Formula; Case; Functional; Remark; Result
gas-phase abstraction Ni(EtCp)2 + F → Ni(cyclo[C(CHCH3)CHCHCHCH])(EtCp) + HF; -; PBE0-D3(BJ)//ωB97X-D3(BJ); the same calculation in ωB97M-V missed its lab check on transition metals' reaction enthalpies; reaction enthalpy at 298 K -215.9 kJ/mol
insertion channel of the gas-phase SiHCl + SiHCl3 reaction leading to SiHCl2SiHCl2; -; ωB97M-V//ωB97X-D3(BJ); -; "reaction enthalpy at 298 K -170.8 kJ/mol; Gibbs energy of reaction at 100 °C and 1 bar -108.7 kJ/mol; Gibbs energy of reaction at 200 °C and 1 bar -91.2 kJ/mol; Gibbs energy of reaction at 300 °C and 1 bar -73.7 kJ/mol; Gibbs energy of reaction at 400 °C and 1 bar -56.3 kJ/mol"
HfI4 + Ga(CH3)3 → Hf(CH3)I3 + Ga(CH3)2I (gas-phase ligand exchange); -; r2SCAN-D4//ωB97X-D3(BJ); not checked against measurements; reaction enthalpy at 298 K 12.0 kJ/mol
InH2F + SiH4 → InH3 + SiH3F (gas-phase ligand exchange); -; PBE0-D3(BJ)//ωB97X-D3(BJ); not checked against measurements; reaction enthalpy at 298 K -43.5 kJ/mol
gas-phase oxygen transfer Mo(EtCp)2 + N2O → MoO(EtCp)2 + N2; -; ωB97M-V//ωB97X-D3(BJ); this method missed its lab check on transition metals' reaction enthalpies; "reaction enthalpy at 298 K -360.6 kJ/mol; Gibbs energy of reaction at 100 °C and 1 bar -356.0 kJ/mol; Gibbs energy of reaction at 200 °C and 1 bar -354.8 kJ/mol; Gibbs energy of reaction at 300 °C and 1 bar -353.6 kJ/mol; Gibbs energy of reaction at 400 °C and 1 bar -352.4 kJ/mol"
gas-phase protolysis TiCpCl3 + CH3OH → Ti(CH3O)Cl3 + CpH; -; ωB97M-V//ωB97X-D3(BJ); this method missed its lab check on transition metals' reaction enthalpies; "reaction enthalpy at 298 K 12.3 kJ/mol; Gibbs energy of reaction at 100 °C and 1 bar 7.0 kJ/mol; Gibbs energy of reaction at 200 °C and 1 bar 6.6 kJ/mol; Gibbs energy of reaction at 300 °C and 1 bar 6.3 kJ/mol; Gibbs energy of reaction at 400 °C and 1 bar 6.1 kJ/mol"
abstraction reaction GeCl4 + GeH3 → GeCl3 + GeH3Cl in the gas phase; -; CCSD(T)//ωB97X-D3(BJ); -; reaction enthalpy at 298 K -18.5 kJ/mol
homogeneous gas-phase protolytic reaction between BH2Br and H2 producing BH3 and HBr; -; PBE0-D3(BJ)//ωB97X-D3(BJ); -; reaction enthalpy at 298 K 80.0 kJ/mol
homogeneous gas-phase protolytic reaction between ZrCl3I and HI producing ZrCl2I2 and HCl; -; PBE0-D3(BJ)//ωB97X-D3(BJ); the same calculation in ωB97M-V missed its lab check on transition metals' reaction enthalpies; reaction enthalpy at 298 K 10.1 kJ/mol
the gas-phase ligand exchange TaH3Br2 + SiH4 → TaH4Br + SiH3Br; -; r2SCAN-D4//ωB97X-D3(BJ); not checked against measurements; reaction enthalpy at 298 K 127.8 kJ/mol
homogeneous gas-phase silylation step YCl3 + Si2Cl6 → Y(SiCl3)Cl2 + SiCl4; -; r2SCAN-D4//ωB97X-D3(BJ); "not checked against measurements; a species has a lower isomer; an atom bridges the metal and another atom in the product"; reaction enthalpy at 298 K 62.2 kJ/mol
homogeneous gas-phase protolytic reaction between Sn(CH3)2(NH2)2 and NH3 producing Sn(CH3)(NH2)3 and CH4; -; PW6B95-D3(BJ)//ωB97X-D3(BJ); -; reaction enthalpy at 298 K -25.0 kJ/mol
abstraction reaction SiH2I2 + GeH3 → SiH2I + GeH3I in the gas phase; -; PBE0-D3(BJ)//ωB97X-D3(BJ); -; reaction enthalpy at 298 K 14.0 kJ/mol
the gas-phase ligand exchange PtH(CH3)(CO)2 + AlH3 → PtH2(CO)2 + AlH2(CH3); -; PW6B95-D3(BJ)//ωB97X-D3(BJ); not checked against measurements; reaction enthalpy at 298 K -52.3 kJ/mol
the gas-phase ligand exchange Al(C2H5)(CH3)2 + Zn(C2H5)2 → Al(C2H5)2(CH3) + Zn(C2H5)(CH3); -; r2SCAN-D4//ωB97X-D3(BJ); not checked against measurements; reaction enthalpy at 298 K -1.6 kJ/mol
formation of Ta(N(CH3)2)I4 and Al(N(CH3)2)2I from TaI5 and Al(N(CH3)2)3 via gas-phase ligand exchange; -; PW6B95-D3(BJ)//ωB97X-D3(BJ); not checked against measurements; reaction enthalpy at 298 K -74.3 kJ/mol
gas-phase ligand exchange Rh(EtCp)(chd) + AlH3 → RhH(chd) + AlH2(EtCp); chd: 1,3-cyclohexadiene; r2SCAN-D4//ωB97X-D3(BJ); not checked against measurements; reaction enthalpy at 298 K 148.7 kJ/mol
gas-phase insertion SiH(N(CH3)2)3 + GeH2 → CH3N(CH3)Si(GeH3)(N(CH3)2)N(CH3)CH3; -; ωB97M-V//ωB97X-D3(BJ); -; "reaction enthalpy at 298 K -163.1 kJ/mol; Gibbs energy of reaction at 100 °C and 1 bar -107.5 kJ/mol; Gibbs energy of reaction at 200 °C and 1 bar -92.2 kJ/mol; Gibbs energy of reaction at 300 °C and 1 bar -77.0 kJ/mol; Gibbs energy of reaction at 400 °C and 1 bar -61.9 kJ/mol"
homogeneous gas-phase protolytic reaction between WCl6 and CH3CH2OH producing W(CH3CH2O)Cl5 and HCl; -; ωB97M-V//ωB97X-D3(BJ); this method missed its lab check on transition metals' reaction enthalpies; "reaction enthalpy at 298 K -71.4 kJ/mol; Gibbs energy of reaction at 100 °C and 1 bar -68.6 kJ/mol; Gibbs energy of reaction at 200 °C and 1 bar -67.4 kJ/mol; Gibbs energy of reaction at 300 °C and 1 bar -66.3 kJ/mol; Gibbs energy of reaction at 400 °C and 1 bar -65.1 kJ/mol"
gas-phase protolysis SiH3N(CH3)2 + (CH3)3CNH2 → SiH2(N(CH3)2)(NHC(CH3)3) + H2; -; ωB97M-V//ωB97X-D3(BJ); -; "reaction enthalpy at 298 K -61.1 kJ/mol; Gibbs energy of reaction at 100 °C and 1 bar -39.0 kJ/mol; Gibbs energy of reaction at 200 °C and 1 bar -32.6 kJ/mol; Gibbs energy of reaction at 300 °C and 1 bar -26.6 kJ/mol; Gibbs energy of reaction at 400 °C and 1 bar -20.6 kJ/mol"
homogeneous gas-phase protolytic reaction between SiHCl(CH3)2 and H2 producing SiH2ClCH3 and CH4; -; PBE0-D3(BJ)//ωB97X-D3(BJ); -; reaction enthalpy at 298 K -5.3 kJ/mol
gas-phase protonolysis of CpRh(butadiene) by CH3SH, giving Rh(CH2CHCHCH2)(CH3S) and CpH; -; r2SCAN-D4//ωB97X-D3(BJ); the same calculation in ωB97M-V missed its lab check on transition metals' reaction enthalpies; reaction enthalpy at 298 K 116.9 kJ/mol
gas-phase protolysis Ir(acac)3 + HI → Ir(acac)2I + Hacac; Hacac: acetylacetone (enol), acac: acetylacetonate; ωB97M-V//ωB97X-D3(BJ); this method missed its lab check on transition metals' reaction enthalpies; "reaction enthalpy at 298 K 54.0 kJ/mol; Gibbs energy of reaction at 100 °C and 1 bar 33.0 kJ/mol; Gibbs energy of reaction at 200 °C and 1 bar 27.0 kJ/mol; Gibbs energy of reaction at 300 °C and 1 bar 21.1 kJ/mol; Gibbs energy of reaction at 400 °C and 1 bar 15.2 kJ/mol"
gas-phase ligand exchange Co(tmeda)Cl2 + SiH2I2 → Co(tmeda)ClI + SiH2ClI; tmeda: tetramethylethylenediamine; PW6B95-D3(BJ)//ωB97X-D3(BJ); not checked against measurements; reaction enthalpy at 298 K -27.8 kJ/mol